Simulation summary

Within r2SCAN, O bound to the V vacancy in N1 V2 (space group P-31m) (5 V and 2 N around the oxygen atom) (remark: rough, from a coarse k-mesh) is found to have a relaxation volume of 0.6 Å³.

S on O's site in monoclinic ZrO2 (space group P21/c) (charge -1, spin 1/2, on the O site with 3 Zr at a mean 2.09 Å, about C1 symmetry, nucleus: Zr with 7 O at 2.06 to 2.30 Å, 5.63 Å from the atom with the most spin) was studied in r2SCAN on HSE06 geometries (remark: hardly checked against measurements for such a metal; the orbital term is left out, and may be large; the isotropic part lacks core polarization; in a test radical the isotropic part was over 25% off the all-electron value), where its b(⁹¹Zr) (axial hf coupling, A∥ = a + 2b) equals 0.35 MHz.

Within r2SCAN molecular dynamics, the recoil ejection of H from the surface of 4H-SiC(0001), with one OH on each top Si atom (single trajectory, topmost H bonded to 1 surface O atom and given 6.218 eV of kinetic energy along the outward normal, 0.98 nm² supercell, T = 0 K) is found to have a local moment μ_H (within atomic spheres, t = 1.63 fs) of 0.00 Bohr magnetons, a local moment μ_H (within atomic spheres, t = 3.71 fs) of 0.00 Bohr magnetons, a local moment μ_H (within atomic spheres, t = 8.23 fs) of 0.30 Bohr magnetons, a local moment μ_H (within atomic spheres, t = 16.05 fs) of 0.38 Bohr magnetons, a local moment μ_H (within atomic spheres, t = 23.72 fs) of 0.38 Bohr magnetons and a local moment μ_H (within atomic spheres, t = 32.22 fs) of 0.38 Bohr magnetons.

Within PBEsol, Cu_Si substitutional defect at the Σ3 (112)/[1-10] symmetric tilt GB in fluorite CoSi2 (areal solute density 0.96 atoms/nm²) (remark: not checked against measurements) is found to have an energy of segregation from the same kind of site in bulk CoSi2 to the most stable site (negative if bound) of -1.13 eV.

In on Hf's site next to Ta on Hf's site in monoclinic HfO2 (space group P21/c) (in its lowest form at each charge) was studied in HSE06 (remark: not checked against measurements), where its ΔV_rel (q = -1, E_F = E_V) equals 2.0 Å³ and its Ω_rel for q = -1 with E_F at the conduction-band minimum equals 1.9 Å³.

the gas-phase ion-pair formation e⁻ + S(OH)(OtBu) → S(OH)⁻ + OtBu⁺ (rearranged) + e⁻ was studied in B2GP-PLYP-D3(BJ)//ωB97X-D3(BJ) (remark: not checked against measurements), where its reaction threshold energy from thermochemistry at 0 K equals 7.08 eV.

Within rev-vdW-DF2, an ordered monolayer of the carboxylic acid C5H10O2 (R-COOH → RCOO* + H*, R = butyl, H* on a surface anion) on bare α-Al2O3(0001) (remark: not checked against measurements; a small difference, which magnifies errors) is found to have a reaction energy ΔE_r per molecule inserted into the monolayer (from 2.56 to 3.41 molecules/nm², negative if downhill) of -2.4 eV.

Within r2SCAN ΔSCF on r2SCAN+rVV10 geometries, an O atom (bonded to C; one of 2 alike) of intact adsorbed Mo(CO)6 on bare Ta(110) (coverage 0.81 per nm²) (remark: its lab check passed, but had no case like this; a charge-transfer final state, so the main line may lie higher) is found to have an O 1s core-level binding energy (CLBE, Fermi-level reference, aligned to one measured peak) of 532.31 eV.